Mn3B4 in #71 / DFT (PBEsol) / ΔEf: -0.5 eV/atom; vs lab value: formation enthalpy = -236.4 kJ/mol, or -0.35 eV/atom (orthorhombic, 298 K)
ordered Hf0.4Zr0.6N in #139 / vdW-DF2 (remark: doubtful: it includes the strain energy of another functional's geometry) / ΔEf: -1.7 eV/atom
Co2Pt2Ni4SiGe3 in #107 / DFT (PBEsol) / ΔEf: -0.4 eV/atom
Ga2TeS in P63mc, sheet, 1 layer / PET-OMat-S+D3(BJ) (machine-learned potential) / ΔEf: -0.4 eV/atom
La4Co2Sn5 in C2/m / hybrid DFT (HSE06) / ΔEf: -0.6 eV/atom
Mg2In7 in #162 / hybrid DFT (HSE06) (remark: doubtful: it includes the strain energy of another functional's geometry) / ΔEf: 0.0 eV/atom
PdNb2Te6 in #12 / PET-OMat-S (machine-learned potential) (remark: doubtful: it includes the strain energy of another functional's geometry) / ΔEf: -0.4 eV/atom
spinel Mg2VO4 / DFT (PBEsol) / ΔEf: -2.6 eV/atom
InGa5Sb3Bi3 in Pmm2 / DFT (PBEsol) / ΔEf: 0.0 eV/atom
Mn2Fe4MgZnN2 in I4/mmm / r2SCAN+rVV10 / ΔEf: -0.2 eV/atom
Cs2CdPbO4 in #10 / DFT (r2SCAN) / ΔEf: -1.3 eV/atom
HfTiPt2Se8 in #5 / r2SCAN+D3(BJ) (remark: doubtful: it includes the strain energy of another functional's geometry) / ΔEf: -0.9 eV/atom
Y3Ag3Si2Ge in #189 / DFT (PBEsol) / ΔEf: -0.7 eV/atom
Ni6InPdSn3Sb in #25 / DFT (LDA) / ΔEf: -0.3 eV/atom
Cs2InBr2Cl3 in Fmm2 / DFT (r2SCAN) / ΔEf: -1.8 eV/atom
TaNbC in #156 / DFT (PBEsol) / ΔEf: -0.6 eV/atom
HfZr2S2Te2Se2 in #8 / optB88-vdW (remark: doubtful: it includes the strain energy of another functional's geometry) / ΔEf: -1.4 eV/atom
Ba6Al3InO12 in Amm2 / DFT (r2SCAN) / ΔEf: -2.9 eV/atom
Ti2TaP in Cmcm / N12 / ΔEf: -1.0 eV/atom
Au3Sn2 in #43 / DFT (LDA) (remark: doubtful: it includes the strain energy of another functional's geometry) / ΔEf: -0.1 eV/atom
MgCu5 in #12 / MS0 (remark: doubtful: it includes the strain energy of another functional's geometry) / ΔEf: 0.0 eV/atom
Hf3Ti2W in #65 / DFT (LDA) / ΔEf: 0.1 eV/atom
W2V2S5Te3 in Pm / r2SCAN+D3(BJ) / ΔEf: -0.7 eV/atom
Hf2Nb2CN2 in Imm2 / PET-OMat-S (machine-learned potential) / ΔEf: -1.1 eV/atom
K6AsBi in #187 / DFT (PBEsol) / ΔEf: -0.3 eV/atom
Ca2Pd3Sb2 in #12 / hybrid DFT (HSE06) (remark: doubtful: it includes the strain energy of another functional's geometry) / ΔEf: -0.9 eV/atom
K2MnCl4Br2 in #139 / vdW-DF2 (remark: doubtful: it includes the strain energy of another functional's geometry) / ΔEf: -1.6 eV/atom
vacancy-ordered double perovskite Rb2HfCl6 in #225 / PET-OMAD-S (machine-learned potential) / ΔEf: -2.0 eV/atom
Cu2MoSe4 in P-42m / optPBE-vdW (remark: doubtful: it includes the strain energy of another functional's geometry) / ΔEf: -0.3 eV/atom
SrCaSiGeN2 in #6 / DFT (PBEsol) / ΔEf: -0.8 eV/atom
PdNiZnIn in F-43m / MACE-MPA-0 (machine-learned potential) / ΔEf: -0.3 eV/atom
Ta5W3 in #229 / vdW-DF3-opt2 / ΔEf: -0.1 eV/atom